{"compound": "MgScZrIr", "space_group": "F-43m", "system": "Ti substituting for Sc, 25% Ti", "method": "HSE06", "calculated energy gap between occupied and unoccupied states [eV]": 0.000}
{"compound": "AuBi", "space_group": "Fm-3m, No. 225", "system": "(110)-oriented surface, slab thickness = 10.3 Å", "method": "HISS+SOC", "mean density of states in a window of roughly ±0.2 eV centred on EF [states/eV per atom]": 0.450}
{"compound": "wurtzite-derived Mg2SbN3", "space_group": "Cmc21", "method": "PET-OMat-S (machine-learned potential)", "average volume per atom [Å^3/atom]": 13.9}
{"compound": "HfI4", "space_group": "P-1, No. 2", "system": "neutral Hf monovacancy (VHf), 30-atom host supercell", "method": "r2SCAN+D3(BJ)", "avg. 1NN radial relaxation around the defect (+ outward, − inward) [Å]": 0.111, "greatest distance moved by any host atom [Å]": 2.629}
{"compound": "HgPb3Sn2Te6", "space_group": "Pm, No. 6", "system": "As dopant on a Te site (AsTe) (next to 5 Pb and 1 Sn), sublattice concentration 1/12", "method": "r²SCAN", "remark": "doubtful: the cells may differ in a second way, such as a distortion that only some of them made, so their differences needn't come from the stated change", "lattice constant a [Å]": 7.947, "c-axis length [Å]": 11.04}
{"compound": "CoIr2Ni", "space_group": "P4/mmm, No. 123", "method": "r²SCAN", "average volume per atom [Å^3/atom]": 12.8}
{"compound": "Cd3S2Te", "space_group": "P6_3mc, No. 186", "system": "(10-10)-oriented surface, slab thickness = 11.1 Å", "method": "HISS", "calculated lowest direct bandgap [eV]": 1.827}
{"compound": "Co3Fe3Ni2Pt2", "space_group": "P4mm, No. 99", "system": "(110)-oriented surface, slab thickness = 5.9 Å", "method": "PBEsol", "work function [eV]": 5.18}